DFT results

Crystal & Symmetry & Case & Method & Remark & Result \\
\hline
CrPS$_{3}$Te & C2/m & ultrathin sheet, 1L & DFT-LDA & - & largest spin moment on one atom 2.610 μB \\
Sc2Zr3C4 & C2/m & (110) surface, 12.5 Å film & GGA-PBEsol & - & density of states within about 0.2 eV of the Fermi level 0.461 states/eV per atom \\
Al$_{3}$CuNi$_{3}$(11$\bar{2}$0) slab & R3m & 4.0 Å slab & GGA-PBEsol & - & mean distance to the nearest neighbour 2.404 Å; distance between the film's outermost nuclei 3.015 Å; shortest distance between two atoms 2.215 Å \\
NTiW(110) slab & I4$_{1}$md & 4.5 Å slab & GGA-PBEsol & - & surface energy 3.2 J/m² \\
TaW2Mo & Fm-3m & - & GGA-PBEsol & - & elastic constant C44 111.5 GPa; Poisson's ratio (Hill average) 0.308; longitudinal speed of sound in a polycrystal 5.185 km/s; transverse speed of sound in a polycrystal 2.729 km/s; elastic Debye temperature 360.7 K \\
Ag$_{2}$Pt(100) slab & P2/m & 13.8 Å slab & HISS & - & density of states within about 0.2 eV of the Fermi level 0.292 states/eV per atom \\
Sb$_{6}$Se$_{2}$Te$_{7}$ & Cm & ultrathin sheet, 1L & HSE06+D3 & - & calculated band gap 1.0 eV \\
MgMnHfSe4 & Imma & Bi substituting for Mn, 1 in 4 & GGA-PBEsol & doubtful: the moment doesn't fit the electron count, so bands are partly filled on this k-mesh & density of states within about 0.4 eV of the Fermi level 0.213 states/eV per atom; spin polarisation near the Fermi level -8.20 %; net spin moment of the cell 4.955 μB; largest spin moment on one atom 4.276 μB \\
Pd3S2 & R32 & (10-11) surface, 8.7 Å film & r2SCAN meta-GGA & - & work function 4.9 eV \\
HfS$_{8}$TiZr$_{2}$ & - & neutral vacancy on the S sublattice (VS) (site 1 of 8) in a sheet, supercell of 36 atoms & GGA-PBEsol & - & work function 5.3 eV \\
Al$_{3}$GaPd$_{4}$ & R3 & neutral vacancy on the Ga sublattice (VGa), supercell of 32 atoms & r2SCAN meta-GGA & - & density of states within about 0.4 eV of the Fermi level 0.340 states/eV per atom \\
AgHfSc(110) slab & Pnma & 8.5 Å slab & r2SCAN+D3(BJ)-ATM & - & density of states within about 0.2 eV of the Fermi level 0.860 states/eV per atom \\